Computed values

Task: estimate the rev-vdW-DF2 result for one S_N substitutional defect in the outermost atomic plane of the ε-TaN(10-11) surface with N termination.
Answer: perpendicular height of sulfur measured from the outermost atoms of the clean surface 0.70 Å, distance of S from the ideal lattice position 0.71 Å, shortest S–Ta distance 2.43 Å, AIM atomic charge q_S -1.03 e and maximum atomic displacement d_max in the host 0.09 Å

Task: estimate the rev-vdW-DF2 result for S_Mo in Mo(111) (site depth 5.2 Å).
Answer: perpendicular height of sulfur measured from the outermost atoms of the clean surface -5.37 Å, distance of S from the ideal lattice position 0.30 Å, shortest S–Mo distance 2.48 Å, AIM atomic charge q_S -0.93 e and maximum atomic displacement d_max in the host 0.08 Å

Task: estimate the rev-vdW-DF2 result for S_Ti in Ti₅Si₃(0001) (Si/Ti-terminated, site depth 3.8 Å).
Answer: perpendicular height of sulfur measured from the outermost atoms of the clean surface -3.86 Å, distance of S from the ideal lattice position 0.66 Å, shortest S–Si distance 2.37 Å, shortest S–Ti distance 2.46 Å, AIM atomic charge q_S -1.22 e and maximum atomic displacement d_max in the host 0.31 Å

Task: estimate the rev-vdW-DF2 result for S in place of one Si atom 1.9 Å below the Co/Si-terminated CoSi2(110) surface.
Answer: perpendicular height of sulfur measured from the outermost atoms of the clean surface -1.88 Å, distance of S from the ideal lattice position 0.03 Å, shortest S–Co distance 2.15 Å, AIM atomic charge q_S -0.51 e and maximum atomic displacement d_max in the host 0.22 Å

Q: What does rev-vdW-DF2 give for an interstitial S atom beneath the W(110) surface (1.8 × 10¹⁴ S atoms/cm², most stable position in the 2.15–4.3 Å depth range) (remark: metastable, as a structure with a displaced host atom lies over 1 eV lower)?
A: The perpendicular height of sulfur measured from the outermost atoms of the clean surface is -4.26 Å, the shortest S–W distance is 2.11 Å and the AIM atomic charge q_S is -1.19 e.

Q: What does rev-vdW-DF2 give for an adsorbed S atom on the Ti(0001) surface (1.9 × 10¹⁴ S atoms/cm², lowest-energy position) (remark: magnetic, but relaxed without spin)?
A: The perpendicular height of sulfur measured from the outermost atoms of the clean surface is 1.54 Å, the shortest S–Ti distance is 2.36 Å and the AIM atomic charge q_S is -1.17 e.

Task: estimate the rev-vdW-DF2 result for subsurface interstitial S under the Si/Ti-terminated TiSi(210) surface (axes b < c < a, 1.0 S atoms/nm², most stable site up to 2.15 Å deep) (remark: metastable, as a structure with a displaced host atom lies over 1 eV lower).
Answer: perpendicular height of sulfur measured from the outermost atoms of the clean surface -1.63 Å, shortest S–Ti distance 2.22 Å, shortest S–Si distance 2.41 Å and AIM atomic charge q_S -1.34 e